Computed values

Within LDA, Mn4UP2(001) in P4_2/mnm (film 8.9 angstroms in thickness) (remark: doubtful) is found to have a density of states within about 0.2 eV of the Fermi level of 1.688 states/eV per atom.
Within LDA, Ti3Zr2Ge4(010) in P2_1/c (film 10.3 angstroms in thickness) is found to have a density of states within about 0.2 eV of the Fermi level of 0.813 states/eV per atom.
Within r2SCAN+SOC, Al2ZnAu8(001) in P-1 (film 13.2 angstroms in thickness) is found to have a density of states within about 0.2 eV of the Fermi level of 0.289 states/eV per atom.
Within rev-vdW-DF2, the (100) surface of BaScAu in P4/nmm (14.5 Å film) is found to have a density of states within about 0.2 eV of the Fermi level of 1.469 states/eV per atom.
Ni2Fe2Mn(0001) in R-3m (film 4.0 angstroms in thickness) was studied in PBEsol, where its density of states within about 0.2 eV of the Fermi level equals 1.325 states/eV per atom, its spin polarisation near the Fermi level equals -81.72 % and its largest spin moment on one atom equals 3.244 μB.
NiPdCo4 in P-6m2 was studied in BEEF-vdW, where its density of states within about 0.2 eV of the Fermi level equals 0.790 states/eV per atom, its spin polarisation near the Fermi level equals -62.65 % and its largest spin moment on one atom equals 1.748 μB.
AgZrHfMg in P4mm was studied in r2SCAN+SOC, where its density of states within about 0.2 eV of the Fermi level equals 0.394 states/eV per atom and its mean Fermi velocity equals 4.946 10⁵ m/s.
ordered Hf0.75Ti0.25P(11-20) in P3m1 (film 3.6 angstroms in thickness) was studied in PBEsol, where its density of states within about 0.2 eV of the Fermi level equals 0.468 states/eV per atom.
Fe2La3B2N3(100) in I4/mmm (film 5.5 angstroms in thickness) was studied in LDA, where its density of states within about 0.2 eV of the Fermi level equals 0.525 states/eV per atom, its spin polarisation near the Fermi level equals -26.08 % and its largest spin moment on one atom equals 2.683 μB.
Within MS-PBEl, BiPdMg2(110) in P4/mmm (film 7.0 angstroms in thickness) is found to have a density of states within about 0.2 eV of the Fermi level of 0.282 states/eV per atom.
Within r2SCAN, InCu2Ba(10-10) in P6_3/mmc (film 7.8 angstroms in thickness) (remark: doubtful) is found to have a density of states within about 0.2 eV of the Fermi level of 0.464 states/eV per atom.
Al5CuNi4 in P4/mmm was studied in r2SCAN, where its density of states within about 0.2 eV of the Fermi level equals 0.360 states/eV per atom.
ZnRhSr2(11-20) in R3m (film 4.3 angstroms in thickness) was studied in PBEsol (remark: doubtful), where its density of states within about 0.2 eV of the Fermi level equals 0.728 states/eV per atom.
Within OFR2, WV2Si6 in C222 is found to have a density of states within about 0.2 eV of the Fermi level of 0.448 states/eV per atom.
Within HSE06, AlW4Ta5(101) in P4/mmm (film 9.6 angstroms in thickness) is found to have a density of states within about 0.2 eV of the Fermi level of 0.519 states/eV per atom.
Within r2SCAN, Ca4Pd2N in I4/mmm is found to have a density of states within about 0.2 eV of the Fermi level of 0.477 states/eV per atom.
Within HSE06, the (001) surface of Ag4Cu in C2/m (11.4 Å film) is found to have a density of states within about 0.2 eV of the Fermi level of 0.233 states/eV per atom.
TaAs2(100) in I4/mmm (film 10.2 angstroms in thickness) was studied in PBEsol, where its density of states within about 0.2 eV of the Fermi level equals 0.712 states/eV per atom.
The (100) surface of NpCu2Ge2 in I4/mmm (8.0 Å film) was studied in EV93, where its density of states within about 0.2 eV of the Fermi level equals 1.005 states/eV per atom, its spin polarisation near the Fermi level equals 70.08 % and its largest spin moment on one atom equals 4.175 μB.
ZrYB4(11-20) in P6/mmm (film 6.4 angstroms in thickness) was studied in PBEsol, where its density of states within about 0.2 eV of the Fermi level equals 0.556 states/eV per atom.
Sn4Ni2Pd(110) in C2/m (film 11.6 angstroms in thickness) was studied in HSE12s, where its density of states within about 0.2 eV of the Fermi level equals 0.460 states/eV per atom.
The (100) surface of MoMn2B4 in Immm (7.5 Å film) was studied in HSE06, where its density of states within about 0.2 eV of the Fermi level equals 0.218 states/eV per atom, its spin polarisation near the Fermi level equals 5.49 % and its largest spin moment on one atom equals 3.295 μB.
Within HSE06, Pt3LaSb in I4mm is found to have a density of states within about 0.2 eV of the Fermi level of 0.427 states/eV per atom.
Within TASK, TaAlN2 in P3m1 is found to have a density of states within about 0.2 eV of the Fermi level of 0.444 states/eV per atom and a mean Fermi velocity of 2.895 10⁵ m/s.